Simulation summary

When MnTi2SnO6 (space group R3) (+0.5% biaxial strain in the (0001) plane) is calculated with SevenNet-0 (machine-learned potential), the atomic volume is 12.2 Å^3/atom.
We ran PET-OMat-S (machine-learned potential) on Ba$_3$FeN$_3$ (space group P6$_3$/m, hexagonal) and found that its atomic volume is 23.8 Å^3/atom.
When Mg$_3$Zn$_3$S$_5$Se (space group P3m1, trigonal) is calculated with r²SCAN, the E$_{form}$ is -1.29 eV per atom.
When Mo$_2$Ta$_2$S$_7$Se (space group P3m1, trigonal) is calculated with GGA-PBE (remark: doubtful: it includes the strain energy of another functional's geometry), the E$_{form}$ is -0.94 eV per atom.
We ran LAK on SnO2 (space group I4/mmm) (remark: doubtful: it includes the strain energy of another functional's geometry) and found that its E$_{form}$ is -1.51 eV per atom. Experiment gives SnO2 (tetragonal, P42/mnm) a formation enthalpy of -580.7 kJ/mol, or -2.006 eV/atom (298 K).
When Gd2TiAlO6 (space group P4/mmm) is calculated with SevenNet-l3i5 (machine-learned potential), the atomic volume is 11.2 Å^3/atom.
When ZnSe ((001) in-plane biaxial strain of +2.4%) is calculated with GGA-PBEsol (remark: doubtful), the static dielectric constant is 10.7. As measured, unstrained ZnSe (F-43m) has a static permittivity of 8.8 (extrapolated to 0 K, capacitance).
We ran GGA-PBEsol on Nb$_2$ZrCN$_2$ (space group I4/mmm, tetragonal) (in the Hf$_2$ZrCN$_2$ lattice) and found that its average nearest-neighbor distance is 2.225 angstrom and its Nb-site bond length averaged over the 6 nearest neighbours is 2.272 angstrom.
When Ga$_2$NAs (space group Pm, monoclinic) is calculated with GGA-PBEsol, the As-site bond length averaged over the 4 nearest neighbours is 2.381 angstrom.
We ran MACE-MPA-0 (machine-learned potential) on D022 MoAl$_3$ and found that its E$_{form}$ is -0.32 eV per atom.
When MgCdSe2 (space group P63mc) is calculated with HSE06@PBE, the calculated lowest direct bandgap is 2.070 eV.
We ran GGA-PBEsol on Ti$_3$Co$_3$Ge$_2$Si (space group P$\bar{6}$, hexagonal) (uniaxially strained by +3.6% along [1$\bar{1}$00]) and found that its atomic volume is 13.2 Å^3/atom.